DFT results

Q: What does ωB97X-D3(BJ) give for the reactant complex of the oxygen-transfer reaction NiCl<sub>2</sub> + N<sub>2</sub>O → NiOCl<sub>2</sub> + N<sub>2</sub> in the gas phase (triplet)?
A: The r(N–O) of the scissile bond is 1.20 angstrom, the N-O MBO (bond broken on reaction) is 1.44, the Ni–O distance (bond formed in the reaction) is 2.19 angstrom and the Ni-O MBO (bond formed on reaction) is 0.22.